DFT results

Calculations on the AuSb(010) surface (Pnma) (film thickness 7.6 Å) with MS-PBEl yield an electron work function of 4.5 eV. Calculations on In substituting for Sn (site 2 of 2) in SrCa3Sn4O12 (Pm) (1 in 8) with PBEsol yield a total spin magnetic moment of the cell of 0.923 μB and a maximum local spin moment of 0.118 μB.